{"formula": "Ag2Rh4Sc2B", "sg": "I4/mmm, tetragonal", "xc": "DFT-PBEsol", "remark": "without LO-TO splitting", "highest-frequency Γ mode without LO–TO splitting [cm^-1]": 606}
{"formula": "ScLu3Ca2O8", "sg": "Cm, monoclinic", "xc": "MACE-MPA-0 (machine-learned potential)", "remark": "without LO-TO splitting", "highest-frequency Γ mode without LO–TO splitting [cm^-1]": 616}
{"formula": "Mn2MgSSe2", "sg": "Imm2, orthorhombic", "xc": "DFT-PBEsol", "remark": "not the ground state; without LO-TO splitting", "highest-frequency Γ mode without LO–TO splitting [cm^-1]": 323}
{"formula": "C4H5N3O5", "sg": "P-1", "xc": "rVV10", "remark": "without LO-TO splitting", "highest-frequency Γ mode without LO–TO splitting [cm^-1]": 3442}
{"formula": "Pd2BaSi2", "sg": "P4/nmm, tetragonal", "xc": "MACE-MPA-0 (machine-learned potential)", "remark": "without LO-TO splitting", "highest-frequency Γ mode without LO–TO splitting [cm^-1]": 260}
{"formula": "Mg3CdZn3O7", "sg": "R3m", "xc": "MACE-MPA-0 (machine-learned potential)", "remark": "without LO-TO splitting", "highest-frequency Γ mode without LO–TO splitting [cm^-1]": 567}
{"formula": "Ga7AlP4Bi4", "sg": "R3m, rhombohedral", "xc": "SevenNet-l3i5 (machine-learned potential)", "remark": "without LO-TO splitting", "highest-frequency Γ mode without LO–TO splitting [cm^-1]": 360}
{"formula": "AlGaPAs", "sg": "Pmm2, orthorhombic", "case": "-2% biaxial strain in the (001) plane", "xc": "DFT-PBEsol", "remark": "without LO-TO splitting", "highest-frequency Γ mode without LO–TO splitting [cm^-1]": 431}
{"formula": "IrMn4Ta5", "sg": "P4/mmm, tetragonal", "xc": "DFT-PBEsol", "remark": "without LO-TO splitting", "highest-frequency Γ mode without LO–TO splitting [cm^-1]": 284}
{"formula": "C10H4N2S2", "sg": "P-1", "xc": "HSE06+D3(BJ)", "remark": "without LO-TO splitting", "highest-frequency Γ mode without LO–TO splitting [cm^-1]": 3240}
{"formula": "PtMo7", "sg": "P4/mmm, tetragonal", "xc": "SevenNet-0 (machine-learned potential)", "remark": "without LO-TO splitting", "highest-frequency Γ mode without LO–TO splitting [cm^-1]": 200}
{"formula": "Zr3Pb2O8", "sg": "C2/m, monoclinic", "xc": "SevenNet-l3i5 (machine-learned potential)", "remark": "without LO-TO splitting", "highest-frequency Γ mode without LO–TO splitting [cm^-1]": 597}
{"formula": "Ag2Sc3", "sg": "I4/mmm, tetragonal", "xc": "DFT-PBEsol", "remark": "without LO-TO splitting", "highest-frequency Γ mode without LO–TO splitting [cm^-1]": 226}
{"formula": "VNb3", "sg": "Cmcm, orthorhombic", "xc": "SevenNet-0 (machine-learned potential)", "remark": "without LO-TO splitting", "highest-frequency Γ mode without LO–TO splitting [cm^-1]": 172}
{"formula": "Nb3SrBa2O9", "sg": "Cmmm, orthorhombic", "xc": "SevenNet-l3i5 (machine-learned potential)", "remark": "without LO-TO splitting", "highest-frequency Γ mode without LO–TO splitting [cm^-1]": 545}
{"formula": "Ag4Hf2Se5S", "sg": "Pm", "xc": "PET-OMat-S (machine-learned potential)", "remark": "without LO-TO splitting", "highest-frequency Γ mode without LO–TO splitting [cm^-1]": 274}